amorphous indium gallium zinc oxide with an atomic ratio of In:Ga:Zn = 1:3:6, O atom (bonded to 1 In and 2 Zn; 3.24 Å from the defect) at an O vacancy holding one H (charge +1; as H on metal; the missing O was bonded to 1 Ga and 2 Zn; nearest metals Ga at 1.8 Å, Zn at 1.9 Å, Zn at 2.3 Å, Zn at 2.6 Å and Ga at 3.3 Å) / r2SCAN (remark: not checked against measurements; a learned potential made the glass; without the cell's charged background, about 0.2 eV higher per unit of positive charge; with the core hole its sign may differ) / initial-state O 1s binding energy relative to the average for oxygen in the defect-free film 0.25 eV / initial-state O 1s core-level binding energy shift relative to the same atom in the defect-free structure 0.04 eV
amorphous In-Zn oxide (In:Zn = 1:3), O atom (bonded to 3 In and 1 Zn; 3.75 Å from the defect) at an O vacancy (charge 0; the missing O was bonded to 1 In and 3 Zn; nearest metals Zn at 1.7 Å, In at 1.9 Å, Zn at 2.1 Å, Zn at 2.4 Å and Zn at 3.2 Å) / r2SCAN (remark: not checked against measurements; a learned potential made the glass; it may ionize in a larger cell; with the core hole its sign may differ) / initial-state O 1s binding energy relative to the average for oxygen in the defect-free film 0.50 eV / initial-state O 1s core-level binding energy shift relative to the same atom in the defect-free structure -0.20 eV
amorphous InGaZnO4 of low density (5.53 g/cm³), O atom (bonded to 2 In and 1 Zn; 2.24 Å from the defect) at interstitial H (charge -1; as a hydroxyl; nearest metals In at 2.5 Å, In at 2.7 Å, Zn at 2.7 Å, In at 2.7 Å and In at 2.9 Å) / r2SCAN (remark: not checked against measurements; a learned potential made the glass; metals trap two of the electrons, and in HSE06 such forms are almost never as stable as charge +1; includes a lasting rearrangement of the glass; without the cell's charged background, about 0.2 eV higher per unit of positive charge; with the core hole its sign may differ) / initial-state O 1s binding energy relative to the average for oxygen in the defect-free film -0.67 eV / initial-state O 1s core-level binding energy shift relative to the same atom in the defect-free structure -0.50 eV
amorphous indium gallium zinc oxide with an atomic ratio of In:Ga:Zn = 1:1:2, O atom (bonded to 3 In and 1 Zn; 3.52 Å from the defect) at an O vacancy (charge +2; the missing O was bonded to 2 In and 2 Zn; nearest metals In at 2.0 Å, Zn at 2.4 Å, In at 2.5 Å, Zn at 3.2 Å and Zn at 3.3 Å) / r2SCAN (remark: not checked against measurements; a learned potential made the glass; includes a lasting rearrangement of the glass; without the cell's charged background, about 0.2 eV higher per unit of positive charge; with the core hole its sign may differ) / initial-state O 1s binding energy relative to the average for oxygen in the defect-free film 0.55 eV / initial-state O 1s core-level binding energy shift relative to the same atom in the defect-free structure 0.43 eV
amorphous indium-zinc oxide (1:1 In:Zn), O atom (bonded to 1 In and 2 Zn; 3.63 Å from the defect) at an O vacancy (charge +2; the missing O was bonded to 1 In and 3 Zn; nearest metals Zn at 1.9 Å, In at 2.1 Å, Zn at 2.2 Å, Zn at 3.1 Å and Zn at 3.2 Å) / r2SCAN (remark: not checked against measurements; a learned potential made the glass; without the cell's charged background, about 0.2 eV higher per unit of positive charge; with the core hole its sign may differ) / initial-state O 1s binding energy relative to the average for oxygen in the defect-free film -0.61 eV / initial-state O 1s core-level binding energy shift relative to the same atom in the defect-free structure -0.09 eV
amorphous indium gallium zinc oxide with an atomic ratio of In:Ga:Zn = 1:2:1, O atom (bonded to 1 In and 2 Ga; 3.52 Å from the defect) at interstitial H (charge +1; as a hydroxyl; nearest metals Zn at 2.5 Å, Zn at 2.5 Å, Zn at 2.5 Å, Ga at 3.2 Å and Ga at 3.2 Å) / r2SCAN (remark: not checked against measurements; a learned potential made the glass; without the cell's charged background, about 0.2 eV higher per unit of positive charge; with the core hole its sign may differ) / initial-state O 1s binding energy relative to the average for oxygen in the defect-free film 0.43 eV / initial-state O 1s core-level binding energy shift relative to the same atom in the defect-free structure 0.03 eV
amorphous indium gallium zinc oxide with an atomic ratio of In:Ga:Zn = 4:2:3, O atom (bonded to 3 In and 1 Zn; 3.51 Å from the defect) at an O vacancy (charge +2; the missing O was bonded to 3 In and 1 Ga; nearest metals In at 2.0 Å, In at 2.4 Å, In at 2.7 Å, Ga at 2.9 Å and In at 3.2 Å) / r2SCAN (remark: not checked against measurements; a learned potential made the glass; without the cell's charged background, about 0.2 eV higher per unit of positive charge; with the core hole its sign may differ) / initial-state O 1s binding energy relative to the average for oxygen in the defect-free film -0.01 eV / initial-state O 1s core-level binding energy shift relative to the same atom in the defect-free structure 0.49 eV
amorphous In-Ga oxide (In:Ga = 1:5), O atom (of a hydroxyl; neighbours Ga at 1.97 Å (which has 6 O), In at 2.21 Å (5 O), In at 2.63 Å (5 O); H at 0.992 Å; 0.99 Å from the defect) at interstitial H (charge -1; as a hydroxyl; nearest metals Ga at 2.4 Å, Ga at 2.4 Å, In at 2.5 Å, In at 2.6 Å and Ga at 3.0 Å) / r2SCAN (remark: not checked against measurements; a learned potential made the glass; metals trap two of the electrons, and in HSE06 such forms are almost never as stable as charge +1; without the cell's charged background, about 0.2 eV higher per unit of positive charge; with the core hole its sign may differ) / initial-state O 1s binding energy relative to the average for oxygen in the defect-free film -0.07 eV / initial-state O 1s core-level binding energy shift relative to the same atom in the defect-free structure 0.20 eV
amorphous indium gallium zinc oxide with an atomic ratio of In:Ga:Zn = 4:1:1, O atom (bonded to 3 In and 1 Zn; 3.97 Å from the defect) at interstitial H (charge -1; as a hydroxyl; nearest metals Zn at 2.3 Å, In at 2.5 Å, In at 2.6 Å, In at 2.6 Å and In at 2.8 Å) / r2SCAN (remark: not checked against measurements; a learned potential made the glass; it may ionize in a larger cell; metals trap two of the electrons, and in HSE06 such forms are almost never as stable as charge +1; without the cell's charged background, about 0.2 eV higher per unit of positive charge; with the core hole its sign may differ) / initial-state O 1s binding energy relative to the average for oxygen in the defect-free film -0.09 eV / initial-state O 1s core-level binding energy shift relative to the same atom in the defect-free structure 0.08 eV
amorphous gallium-zinc oxide (1:2 Ga:Zn), O atom (bonded to 2 Ga and 1 Zn; 3.84 Å from the defect) at an O vacancy (charge +2; the missing O was bonded to 4 Zn; nearest metals Zn at 2.2 Å, Zn at 2.6 Å, Zn at 3.0 Å, Ga at 3.1 Å and Zn at 3.2 Å) / r2SCAN (remark: not checked against measurements; a learned potential made the glass; without the cell's charged background, about 0.2 eV higher per unit of positive charge; with the core hole its sign may differ) / initial-state O 1s binding energy relative to the average for oxygen in the defect-free film 0.03 eV / initial-state O 1s core-level binding energy shift relative to the same atom in the defect-free structure -0.01 eV
amorphous In-Ga-Zn oxide (In:Ga:Zn = 5:1:3), O atom (bonded to 3 In and 1 Zn; 2.64 Å from the defect) (the lower in shift of 2 such) at an O vacancy holding one H (charge +1; as H on metal; the missing O was bonded to 3 In and 1 Ga; nearest metals Ga at 1.8 Å, In at 2.2 Å, In at 2.3 Å, In at 2.3 Å and In at 3.4 Å) / r2SCAN (remark: not checked against measurements; a learned potential made the glass; without the cell's charged background, about 0.2 eV higher per unit of positive charge; with the core hole its sign may differ) / initial-state O 1s binding energy relative to the average for oxygen in the defect-free film 0.11 eV / initial-state O 1s core-level binding energy shift relative to the same atom in the defect-free structure 0.30 eV
amorphous indium gallium zinc oxide with an atomic ratio of In:Ga:Zn = 3:1:1, O atom (neighbours In at 2.07 Å (which has 5 O), In at 2.10 Å (5 O), In at 2.24 Å (6 O), In at 2.33 Å (6 O)), defect-free, quenched sample 1 / r2SCAN (remark: not checked against measurements; a learned potential made the glass) / initial-state O 1s binding energy relative to the average for oxygen in the defect-free film 0.16 eV
amorphous indium gallium zinc oxide with an atomic ratio of In:Ga:Zn = 1:1:4, O atom (neighbours In at 2.15 Å (which has 6 O), In at 2.19 Å (6 O), In at 2.36 Å (6 O), Zn at 2.39 Å (5 O)), defect-free, quenched sample 4 / r2SCAN (remark: not checked against measurements; a learned potential made the glass) / initial-state O 1s binding energy relative to the average for oxygen in the defect-free film 0.20 eV
amorphous indium-gallium oxide (1:1 In:Ga), O atom (bonded to 2 In and 1 Ga; 3.02 Å from the defect) at an O vacancy (charge +2; the missing O was bonded to 1 In and 2 Ga; nearest metals Ga at 1.7 Å, Ga at 1.8 Å, In at 2.1 Å, Ga at 3.0 Å and Ga at 3.2 Å) / r2SCAN (remark: not checked against measurements; a learned potential made the glass; without the cell's charged background, about 0.2 eV higher per unit of positive charge; with the core hole its sign may differ) / initial-state O 1s binding energy relative to the average for oxygen in the defect-free film -0.09 eV / initial-state O 1s core-level binding energy shift relative to the same atom in the defect-free structure -0.18 eV
amorphous indium-zinc oxide (1:5 In:Zn), O atom (bonded to 4 Zn; 2.99 Å from the defect) at an O vacancy holding one H (charge +1; as H on metal; the missing O was bonded to 4 Zn; nearest metals Zn at 1.9 Å, Zn at 2.0 Å, Zn at 2.0 Å, Zn at 2.8 Å and Zn at 3.1 Å) / r2SCAN (remark: not checked against measurements; a learned potential made the glass; without the cell's charged background, about 0.2 eV higher per unit of positive charge; with the core hole its sign may differ) / initial-state O 1s binding energy relative to the average for oxygen in the defect-free film 0.17 eV / initial-state O 1s core-level binding energy shift relative to the same atom in the defect-free structure 0.00 eV
amorphous indium gallium zinc oxide with an atomic ratio of In:Ga:Zn = 3:1:2, O atom (bonded to 2 In and 2 Zn; 2.94 Å from the defect) at interstitial H (charge -1; as H on metal; nearest metals In at 1.7 Å, Zn at 2.4 Å, Zn at 2.4 Å, Zn at 2.5 Å and In at 2.8 Å) / r2SCAN (remark: not checked against measurements; a learned potential made the glass; usually not the lowest form at this charge; without the cell's charged background, about 0.2 eV higher per unit of positive charge; with the core hole its sign may differ) / initial-state O 1s binding energy relative to the average for oxygen in the defect-free film 0.29 eV / initial-state O 1s core-level binding energy shift relative to the same atom in the defect-free structure -0.09 eV